DFT results

We ran RPBE//r2SCAN+rVV10 on the ligand transfer F* + TiCl4 → Cl* + TiFCl3, which hands Cl to the added Zn atom (originally bonded to 5 F) on ZnF2(110) with one added ZnF2 unit (1.65 nm² cell) (remark: r2SCAN+rVV10 missed its lab check on barriers; a higher saddle may lie on the way; a lower path may exist; a more strongly bound state lies off this path; the product has a lower form; the saddle may be that of another motion) and found that its overall barrier (largest rise from any state to a later one, desorption included) is 0.02 eV.
We ran HSE06-D3(BJ)//r2SCAN+rVV10 on the ligand transfer F* + PCl3 → Cl* + PFCl2, which hands Cl to a top Ga atom (originally bonded to 3 F and 2 O) on fluorinated β-phase Ga₂O₃(010) with 11.6 F per square nanometre (surface area of 1.37 nm² per cell) (remark: r2SCAN+rVV10 missed its lab check on barriers; a more strongly bound state lies off this path; the surface is metastable, as it has a lower form) and found that its overall barrier (largest rise from any state to a later one, desorption included) is 0.62 eV.